First-principles data

RPBE//r2SCAN+rVV10 gives the etch step (*Ge)2SiF2 → the surface without it + SiF2(g) (SiF2 leaving; once the site has reacted with 1 F2; Ge in place of three of the site's Si neighbours) on Si(100)-(2×1), with one F on each dimer atom (1.18 nm² cell) (remark: r2SCAN+rVV10 missed its lab check on barriers; a lower path may exist; no saddle was found) an Ea of 1.50 eV and an overall energy barrier, desorption included (largest energy rise from any state to any later state) of 1.63 eV.
HSE06-D3(BJ)//r2SCAN+rVV10 with a ωB97M-V cluster correction gives the etch step (*O)3SiF + HF(g) + HF(g) → (*O)2SiF2 + *OH + HF(g) (HF breaking the Si-O back bond, with a second HF as the proton's relay) on amorphous SiO2 with 1.4 free OH per nm² (at the Si that starts bonded to F at 1.58, O at 1.62, O at 1.64 and O at 1.66 Å, whose 1.66 Å bond breaks, 1.45 nm² cell) (remark: r2SCAN+rVV10 missed its lab check on barriers; a lower adsorbed state, with the proton already passed, may exist; one patch of a glass that a learned potential made; one site of one small amorphous model; the surface is metastable, as it has a lower form) a reaction barrier measured from the adsorbed initial state of 1.10 eV.
HSE06-D3(BJ)//r2SCAN+rVV10 gives the reaction C2H2(g) → C2H2* (addition to dangling bonds; one C atom bonds to each site) at neighbouring atoms of two dimers in one row (bare Ge and bare Ge) on 2×1-reconstructed clean Si(001) (A = 2.36 nm² per surface cell) (remark: r2SCAN+rVV10 missed its lab check on barriers; a state with two lone dangling bonds may have a lower, spin-polarized form) an activation energy with respect to the adsorbed reactant of 0.35 eV, an ETS relative to separated reactants of -0.28 eV and a reverse activation barrier Ea(rev) of 1.73 eV.
optB88-vdW//r2SCAN+rVV10 gives the reaction N-H* + Ru(EtCp)(NC4H4) → N-Ru(EtCp)* + pyrrole (Ru(EtCp)(NC4H4) = (ethylcyclopentadienyl)(pyrrolyl)ruthenium) on a-Si3N4 with 4.3 NH2/nm² and 4.3 NH/nm² (A = 1.16 nm² per cell) (remark: r2SCAN+rVV10 missed its lab check on barriers; its edge-sharing tetrahedra may be unusually reactive; one patch of a glass that a learned potential made; the slab has a lower form) an energy barrier with respect to the adsorbed state of 1.17 eV and an ETS relative to the separated reactants of 0.04 eV.
RPBE//r2SCAN+rVV10 gives the reaction SiMe(NMe2)3 → C7H20N3Si* + H* (by C-H scission, on the surface's metal atoms; SiMe(NMe2)3 = tris(dimethylamino)(methyl)silane) on bare TiN(100) surface (A = 1.16 nm² per cell) (remark: r2SCAN+rVV10 missed its lab check on barriers) an energy barrier with respect to the adsorbed state of 1.82 eV and an ETS relative to the separated reactants of 3.12 eV.
r2SCAN+rVV10 predicts that the reaction SiMe3(NMe2) → SiMe3* + NMe2* (SiMe3(NMe2) = (dimethylamino)trimethylsilane) on non-crystalline Ta2O5 with 4.7 surface OH groups per square nanometer (A = 1.27 nm² per cell) (remark: this method missed its lab check on barriers; one patch of a glass that a learned potential made; the slab has a lower form) has an energy barrier with respect to the adsorbed state of 0.83 eV and an ETS relative to the separated reactants of -0.51 eV.